First-principles data

crystal & case & theory & remark & net s spin on the atom (in its PAW sphere) [electrons] & net p spin on the atom (in its PAW sphere) [electrons] \\
\hline
amorphous In-Ga-Zn oxide (In:Ga:Zn = 1:1:2) & O atom (neighbours Ga at 1.85 Å (which has 4 O), Zn at 1.90 Å (4 O), Zn at 1.93 Å (3 O); 2.53 Å from the defect) with the most spin in its sphere at an O vacancy holding two H (charge +1; as two H on metals; the missing O was bonded to 1 In and 3 Zn; nearest metals Zn at 1.8 Å, Zn at 2.1 Å, In at 2.1 Å, Zn at 2.6 Å and Zn at 3.5 Å) & HSE06 on r2SCAN geometries & a learned potential made the glass; this form is never the stable one in HSE06 & 0.004 & 0.119 \\